{"formula": "SrMnP₂O₈", "sg": "P3̄", "xc": "r2SCAN+U", "rms displacement at 298 K (Sr, c) [Å]": 0.099, "rms displacement at 298 K (Sr, perpendicular to c) [Å]": 0.108, "rms displacement at 298 K (Mn, c) [Å]": 0.073, "rms displacement at 298 K (Mn, perpendicular to c) [Å]": 0.058, "rms displacement at 298 K (P, c) [Å]": 0.076, "rms displacement at 298 K (P, perpendicular to c) [Å]": 0.063}
{"formula": "SnLaSbO₆", "sg": "P312", "xc": "DFT-r2SCAN", "remark": "signs depend on the cell's orientation", "piezoelectric stress coefficient (e14) [C/m²]": 0.05, "piezoelectric stress coefficient (e22) [C/m²]": 0.12}
{"formula": "AlInCa₂S₅", "sg": "Cmc2₁", "xc": "DFT-r2SCAN", "remark": "without LO-TO splitting", "top optical phonon [cm-1]": 522}
{"formula": "GaAgTeSe", "sg": "Cc", "xc": "r2SCAN+rVV10", "rms displacement at 298 K (Te, a) [Å]": 0.122, "rms displacement at 298 K (Te, b) [Å]": 0.125, "rms displacement at 298 K (Te, c) [Å]": 0.145, "rms displacement at 298 K (Se, a) [Å]": 0.124, "rms displacement at 298 K (Se, b) [Å]": 0.126, "rms displacement at 298 K (Se, c) [Å]": 0.119}
{"formula": "PtCs₂H₆", "sg": "Fm3̄m", "case": "holes in the valence band", "xc": "HSE06 + SOC", "Seebeck coefficient at 900 K (doping 1e+18 per cm³) [μV/K]": 822, "Seebeck coefficient at 900 K (doping 1e+19 per cm³) [μV/K]": 624, "Seebeck coefficient at 900 K (doping 1e+20 per cm³) [μV/K]": 425, "Seebeck coefficient at 900 K (doping 1e+21 per cm³) [μV/K]": 228}
{"formula": "FeSb₂O₆", "sg": "P4₂/mnm", "xc": "r2SCAN+U", "mean phonon frequency (Fe) [cm-1]": 225, "mean phonon frequency (Sb) [cm-1]": 238, "mean phonon frequency (O) [cm-1]": 468}
{"formula": "AgNO₃", "sg": "R3m", "xc": "DFT-r2SCAN", "remark": "has imaginary modes", "most imaginary phonon frequency [cm-1]": -153, "highest phonon frequency [cm-1]": 1430, "highest longitudinal phonon frequency at gamma [cm-1]": 1430}
{"formula": "AlAgGeTe₄", "sg": "I4̄", "xc": "r2SCAN+rVV10", "remark": "without LO-TO splitting", "top optical phonon [cm-1]": 315}
{"formula": "Mg₂BO₃F", "sg": "Pnma", "case": "electron transport", "xc": "HSE06 + SOC", "Seebeck coefficient at 600 K (doping 1e+18 per cm³) [μV/K]": -487, "Seebeck coefficient at 600 K (doping 1e+19 per cm³) [μV/K]": -292, "Seebeck coefficient at 600 K (doping 1e+20 per cm³) [μV/K]": -120}
{"formula": "CdIn2GeN4", "sg": "I-42m", "case": "at 300 K", "xc": "DFT-r2SCAN", "lattice thermal conductivity (a) [W/(m K)]": 37, "lattice thermal conductivity (b) [W/(m K)]": 37, "lattice thermal conductivity (c) [W/(m K)]": 33}
{"formula": "Ge2SeS", "sg": "Pmc21", "case": "electrons", "xc": "HSE06 + SOC", "Seebeck coefficient at 300 K (doping 1e+18 per cm³) [μV/K]": -570, "Seebeck coefficient at 300 K (doping 1e+19 per cm³) [μV/K]": -374, "Seebeck coefficient at 300 K (doping 1e+20 per cm³) [μV/K]": -189, "Seebeck coefficient at 300 K (doping 1e+21 per cm³) [μV/K]": -50}
{"formula": "Pt₂CuS₄", "sg": "P2/m", "case": "electron transport", "xc": "r2SCAN + SOC", "remark": "The undoped crystal's own electrons and holes change the coefficient by 10 μV/K or more up to 10¹⁹ per cm³ at 600 K and up to 10²⁰ at 900 K, and the second set's often at heavier doping and lower temperature too. Those values hang on the gap, and on giving electrons and holes the same relaxation time. r2SCAN usually makes a gap too narrow. HSE06 gives these bands a gap of 0.98 eV", "Seebeck coefficient at 900 K (doping 1e+18 per cm³) [μV/K]": -100, "Seebeck coefficient at 900 K (doping 1e+19 per cm³) [μV/K]": -168, "Seebeck coefficient at 900 K (doping 1e+20 per cm³) [μV/K]": -277, "Seebeck coefficient at 900 K (doping 1e+21 per cm³) [μV/K]": -137}
{"formula": "RuBiBaO₆", "sg": "P312", "case": "temperature: 600 K", "xc": "DFT-r2SCAN", "lattice thermal conductivity [W/(m K)]": 1.9, "isotopically pure lattice thermal conductivity [W/(m K)]": 1.9, "lattice thermal conductivity in 100 nm grains [W/(m K)]": 1.6, "lattice thermal diffusivity [mm²/s]": 0.79, "isochoric heat capacity [MJ/(m³ K)]": 2.38, "heat capacity weighted anharmonic linewidth percent of frequency": 3.3}
{"formula": "Ca₃BO₃P", "sg": "P6₃/mmc", "case": "temperature: 300 K", "xc": "DFT-r2SCAN", "lattice thermal conductivity (a) [W/(m K)]": 3.2, "lattice thermal conductivity (b) [W/(m K)]": 3.2, "lattice thermal conductivity (c) [W/(m K)]": 3.6}
{"formula": "CaCu2S2", "sg": "P-3m1", "case": "electrons", "xc": "HSE06 + SOC", "highest power factor over relaxation time (with a coefficient of at least 100 microvolt per K, 300 K) [×10¹⁰ W/(m K² s)]": 1.9}
{"formula": "monoclinic SiAs", "sg": "C2/m", "xc": "HSE06 + SOC", "undoped conductivity over relaxation time (900 K) [×10¹⁸ per Ω m s]": 0.0012}